Simulation summary

aminated m-HfO2(001) with 3.8 bridging NH2/nm² and 3.8 bridging OH/nm², surface Hf atom (bonded to 5 O, and to 2 O of the adsorbate; 1.3 Å below the adsorbate-free surface's top heavy atom) beside reacted CO2 (turned into CH2NO2 (with NH2 from the slab, on Hf)), at a coverage of 0.95/nm² | HSE06 ΔSCF on r2SCAN+rVV10 geometries (remark: its lab check passed, but had no case like this; the surface is metastable, as it has a lower form; other products may be lower; less sure for a transition metal in a compound) | Hf 4f7/2 chemical shift referenced to the substrate's own Hf 4f7/2 line 0.00 eV